| Compound | Symmetry | Case | Theory | Remark | Result |
|---|---|---|---|---|---|
| InGaZnO4 | - | PKA on the O sublattice, layered, ordered Ga/Zn sites, lattice constants b < a < c, 1 Ga + 3 In neighbours, 182 atoms, T = 0 K, PKA direction [1 -0.25 -0.31], 65° from the nearest bond direction, impact parameter 0.7 Å on the O atom 4.5 Å along the path, single run with E_PKA = 13.1 eV | RPBE on r2SCAN geometries | not checked against measurements; may be off, as a trajectory didn't conserve energy well; may depend on the k-points and the cell's size | maximum potential energy along the trajectory relative to the perfect crystal 9.56 eV |
| AlN | No. 186 | PKA on the Al sublattice, one trajectory in a 192-atom wurtzite supercell at 0 K, primary knock-on atom bound to 4 N and given 106 eV of kinetic energy, impulse approx. 3° from [0001] and 3° from aiming at a bonded neighbour, launch line offset 0.1 Å from the N atom 1.9 Å ahead | r2SCAN molecular dynamics | - | potential energy relative to the perfect crystal at 35.84 fs 54.12 eV; potential energy relative to the perfect crystal at 53.49 fs 68.45 eV; potential energy relative to the perfect crystal at 81.05 fs 66.66 eV; potential energy relative to the perfect crystal at 120.6 fs 51.10 eV; potential energy relative to the perfect crystal at 181.21 fs 48.72 eV; potential energy relative to the perfect crystal at 270.32 fs 42.77 eV |
| WS2 | - | PKA on the S sublattice, 2H polytype, bonded to 3 W, 150-atom supercell at 0 K, r2SCAN+rVV10 lattice, recoil along [-0.11 -0.89 1 -0.55], 104° off a bond direction, passing 1.1 Å from the S atom 4.7 Å ahead, single trajectory at 15.7 eV recoil | r2SCAN molecular dynamics | - | potential energy relative to the perfect crystal at 442.03 fs 10.47 eV |
| Si3N4 | - | PKA on the N sublattice, single run in a 182-atom β-Si3N4 supercell at 0 K, 46.9 eV primary knock-on atom on a threefold axis with 3 Si nearest neighbours, launched roughly 3° off [10-10], 6° from head-on with one of them, on a line missing the Si atom 1.7 Å ahead by 0.2 Å | HSE06 on r2SCAN geometries | not checked against measurements | maximum potential energy along the trajectory relative to the perfect crystal 37.44 eV |
| BN | No. 216 | PKA on the N sublattice, 56.3 eV transferred to an atom coordinated to 4 B, single event, 184 atoms per cell, 0 K, initial momentum along [0.32 -0.48 1], 26° off the direction to a bonded atom, N lying 4.4 Å downrange at a lateral offset of 0.6 Å | RPBE on r2SCAN geometries | not checked against measurements | maximum potential energy along the trajectory relative to the perfect crystal 45.07 eV |
| WSe2 | - | recoiling W atom, 2H polytype, bonded to 6 Se, 150-atom cell at 0 K, at r2SCAN+rVV10's lattice, kicked about 3° off [-1010], 38° from pointing at a bonded neighbour, on a line that passes 1.6 Å from the W atom 2.9 Å ahead, one trajectory after a recoil of 42.8 eV | r2SCAN molecular dynamics | - | potential energy relative to the perfect crystal at 98.83 fs 31.29 eV; potential energy relative to the perfect crystal at 140.91 fs 28.24 eV; potential energy relative to the perfect crystal at 210.98 fs 26.49 eV; potential energy relative to the perfect crystal at 316.95 fs 26.07 eV; potential energy relative to the perfect crystal at 474.49 fs 22.17 eV; potential energy relative to the perfect crystal at 705.81 fs 19.90 eV |
| HfO2 | - | PKA on the Hf sublattice, monoclinic baddeleyite, a < b < c, β = 99°, bonded to 7 O, 192-atom supercell at 0 K, recoil along [-1 0.71 -0.52], 22° from pointing at a bonded neighbour, impact parameter 0.8 Å to the O atom 4.9 Å ahead, single trajectory at 32.6 eV recoil energy | DFT (r2SCAN) | not checked against measurements | maximum potential energy along the trajectory relative to the perfect crystal 24.02 eV |
| GaSb | F-43m | recoiling Sb atom, bonded to 4 Ga, 144-atom cell at 0 K, kicked along [1 0.08 0.09], 55° from pointing at a bonded neighbour, on a line that passes 1.6 Å from the Ga atom 4.8 Å ahead, one trajectory after a recoil of 13.1 eV | r2SCAN molecular dynamics | - | potential energy relative to the perfect crystal at 76.78 fs 7.49 eV; potential energy relative to the perfect crystal at 116.12 fs 9.11 eV; potential energy relative to the perfect crystal at 176.12 fs 10.25 eV; potential energy relative to the perfect crystal at 258.62 fs 10.24 eV; potential energy relative to the perfect crystal at 386.12 fs 9.27 eV; potential energy relative to the perfect crystal at 573.62 fs 8.44 eV |
| SiC | No. 186 | PKA on the C sublattice, 4H structure, 0 K, supercell of 192 atoms, struck atom 4-fold coordinated by Si on one of the symmetry-distinct sites, initial kinetic energy 32.6 eV, directed ≈3° from [10-10] and 59° from the line to a bonded atom, aimed 0.7 Å wide of the Si atom 3.5 Å down the path, one simulation | RPBE on r2SCAN geometries | not checked against measurements | maximum potential energy along the trajectory relative to the perfect crystal 25.05 eV |
| Sb2Te3 | - | PKA on the Te sublattice, quintuple-layer tetradymite, 3 bonded Sb, 140 atoms at 0 K with the r2SCAN+rVV10 lattice, PKA direction roughly 3° from [0001], 53° from pointing at a bonded neighbour, its line passing 2.3 Å from the Te atom 3.8 Å ahead, a single 11.9 eV recoil event | r2SCAN molecular dynamics | - | potential energy relative to the perfect crystal at 79.61 fs 5.62 eV; potential energy relative to the perfect crystal at 116.38 fs 7.91 eV; potential energy relative to the perfect crystal at 176.38 fs 8.82 eV; potential energy relative to the perfect crystal at 266.38 fs 7.77 eV; potential energy relative to the perfect crystal at 393.88 fs 6.79 eV; potential energy relative to the perfect crystal at 591.6 fs 6.01 eV |
| AlAs | No. 216 | PKA on the Al sublattice, 9.95 eV transferred to an atom coordinated to 4 As, single event, 144 atoms per cell, 0 K, initial momentum along [0.34 0.92 -1], 49° off the direction to a bonded atom, Al lying 3.9 Å downrange at a lateral offset of 1.0 Å | RPBE on r2SCAN geometries | not checked against measurements | maximum potential energy along the trajectory relative to the perfect crystal 7.47 eV |
| MgO | No. 225 | PKA on the Mg sublattice, 74 eV transferred to an atom coordinated to 6 O, single event, 184 atoms per cell, 0 K, initial momentum along [-1 -0.88 -0.23], 42° off the direction to a bonded atom, Mg lying 2.9 Å downrange at a lateral offset of 0.6 Å | r2SCAN molecular dynamics | - | potential energy relative to the perfect crystal at 3.25 fs 4.45 eV; potential energy relative to the perfect crystal at 4.67 fs 9.05 eV; potential energy relative to the perfect crystal at 7.12 fs 17.06 eV; potential energy relative to the perfect crystal at 10.34 fs 30.63 eV; potential energy relative to the perfect crystal at 15.16 fs 25.46 eV; potential energy relative to the perfect crystal at 22.96 fs 30.42 eV |
| ordered In0.5Ga0.5As | - | PKA on the As sublattice, CuAu-type ordered zinc blende, 2 Ga + 2 In nearest neighbours, 144-atom supercell, 0 K, PKA ≈3° from [1-1-1] and 66° from the nearest bond, impact parameter 2.3 Å to the As atom 3.7 Å ahead along the path, single trajectory at E_PKA = 10.9 eV | RPBE on r2SCAN geometries | not checked against measurements | maximum potential energy along the trajectory relative to the perfect crystal 8.24 eV |
| AlF3 | - | PKA on the F sublattice, α-AlF3, 2 Al neighbours, 176-atom supercell at 0 K, PKA direction ≈3° from [0001], 54° from the closest bond direction, impact parameter 0.8 Å with the F atom 4.1 Å ahead, single trajectory at E_PKA = 15.7 eV | PBEsol on r2SCAN geometries | not checked against measurements | maximum potential energy along the trajectory relative to the perfect crystal 11.12 eV |
| MoS2 | - | recoiling S atom, 2H polytype, bonded to 3 Mo, 150-atom cell at 0 K, at r2SCAN+rVV10's lattice, kicked about 3° off [0001], 47° from pointing at a bonded neighbour, on a line that passes 0.2 Å from the S atom 3.1 Å ahead, one trajectory after a recoil of 32.6 eV | r2SCAN molecular dynamics | - | potential energy relative to the perfect crystal at 444.5 fs 17.11 eV; potential energy relative to the perfect crystal at 663.16 fs 14.85 eV |